First-principles data

r2SCAN gives CaRhGeSi2 in I4mm (on the lattice of SrRhGeSi2) a ρ_0λ along c of 16.24 10⁻¹⁶ Ω m².

r2SCAN predicts that GeV2C2Sn in P3m1 (on the lattice of GeSi2C2Sn) (remark: doubtful: the cells may be in different spin or electronic states, so their differences needn't come from the stated change) has a DOS within ~0.2 eV of E_F of 0.678 states/eV per atom.